First-principles data

At the PBEsol level, monoclinic Ru4As6BiP (space group Cm, no. 8) (remark: doubtful) shows a harmonic average of the effective mass of holes over crystal directions of 0.291 m₀.
According to SevenNet-l3i5 (machine-learned potential), monoclinic Au3Ag2 (space group C2/m, no. 12) (-2.4% (001) biaxial strain) has a lowest optical-branch frequency at the BZ center (negative for an imaginary mode) of 49.05 1/cm.